DFT results

Crystal & Symmetry & System & Theory & Result \\
\hline
CdCl2-type NiO2 & - & gap: G0W0, wavelength: 365, period: 100, width: 30, height: 150 & r²SCAN+U with the gap of G0W0 from r²SCAN, with independent particles & film refractive index at 365 nm 3.90; imaginary part of the film's refractive index at 365 nm 2.30 \\
monoclinic Li3NiIr5Zn & Cm & - & r2SCAN & theoretical density 13.91 g cm⁻³; crystal binding energy relative to isolated atoms 4.84 eV per atom; D(EF) 0.526 per eV per atom \\